Calculated properties

[ωB97X-D3(BJ)] the transition state of the gas-phase oxidative addition RhH(CO)3 + PH3 → RhH2(PH2)(CO)3, singlet path: bond-breaking P···H distance = 1.73 Å, MBO of the breaking P–H bond = 0.47, interatomic distance R(Rh-P) of the incipient bond = 2.46 Å, Mayer bond index for the forming Rh-P bond = 0.66, interatomic distance R(Rh-H) of the incipient bond = 1.66 Å, Mayer bond index for the forming Rh-H bond = 0.48